First-principles data

formula  symmetry  method  reflectance at 450 nm [%]  reflectance at 550 nm [%]  reflectance at 633 nm [%]  reflectance at 650 nm [%]
La2Pd3Ag6  No. 189  r2SCAN  48  46  55  55
Eu2O2S  P-3m1  r2SCAN  13  9  12  13